Calculated properties

## monoclinic Ba2CaMgCd2Sb2As2 [Cm, No. 8]
r²SCAN results
mean electron effective mass: 0.42 electron masses